Computed values

Within vdW-DF, a neutral F vacancy in AuAgF6 (P312) (24-atom cell) is found to have a net spin moment of the cell of 1 μB and a largest spin moment on one atom of 0.422 μB.
A neutral N vacancy (next to 1 In, 3 Sc and 2 Y) in YSc2InN4 (C2/m) (32-atom cell, from the pure elements) was studied in optPBE-vdW (remark: doubtful: it includes the strain energy of another functional's geometry), where its defect formation energy equals 3.1 eV.
Within DFT (PBEsol), a substitutional Bi impurity at the S site in a sheet of TaS$_2$ (1 in 24) (remark: doubtful) is found to have a work function of 4.9 eV.
Rh$_8$Sn(110) surface (I4/mmm) (11.5 Å film) was studied in DFT (LDA), where its calculated band gap equals 0.0 eV.
MgS (Cm) was studied in DFT (r2SCAN), where its hole mass (harmonic mean over directions) equals 0.787 m_e.
Within SG4, the (010) surface of Zr2IrZn (P21/m) (6.5 Å film) (remark: doubtful: it includes the strain energy of another functional's geometry) is found to have a surface energy of 2.0 J/m².
Within r2SCAN+SOC, Sc$_2$Ir$_6$B (Fm-3m) (remark: doubtful) is found to have a density of states within about 0.4 eV of the Fermi level of 0.480 states/eV per atom.
A substitutional Cu impurity at the Al site in chalcopyrite AgAlS$_2$ (1 in 10) was studied in DFT (r2SCAN), where its lattice constant a equals 5.708 Å, its lattice constant c equals 10.37 Å, its mean distance from the doped site to its 4 nearest neighbours equals 2.264 Å and its change in volume per atom equals -0.568 %.
Within BEEF-vdW, a thin (110)-oriented layer of Ta$_5$Nb$_4$Pt (about 9 Å thick ({110} on the underlying cubic axes), with V for the outermost Nb) is found to have a density of states within about 0.2 eV of the Fermi level of 1.227 states/eV per atom.
Within DFT (r2SCAN), La$_4$AgZn$_2$Al (R-3m) is found to have a volume of 27 Å³ per atom.
Rb2CaBr4 (C2/m) was studied in HISS, where its calculated smallest direct gap equals 5.849 eV.
Ge$_3$Sb$_2$SeTe$_5$ (Cm) was studied in optB88-vdW (remark: doubtful), where its density of states within about 0.4 eV of the Fermi level equals 0.284 states/eV per atom.
Within HSE03, PrAlH$_6$(11-20) surface (R-3m) (6.3 Å film) is found to have a largest spin moment on one atom of 1.877 μB.
Cu$_4$Zn$_3$Al$_2$(10-10) surface (P-3m1) (14.3 Å film) was studied in DFT (r2SCAN) (remark: doubtful: the cells may differ in a second way, such as a distortion that only some of them made, so their differences needn't come from the stated change), where its density of states within about 0.2 eV of the Fermi level equals 0.291 states/eV per atom.
A substitutional Au impurity at the Si site in SiC$_2$N$_4$ (Pn-3m) (1 in 8) was studied in rev-vdW-DF2, where its net spin moment of the cell equals 3 μB and its largest spin moment on one atom equals 0.747 μB.
Within HISS, a neutral S vacancy (next to 2 Ti and 1 Zr) in a sheet of Zr$_2$TiS$_6$ (27-atom cell) (remark: doubtful) is found to have an ionization potential of 6.3 eV.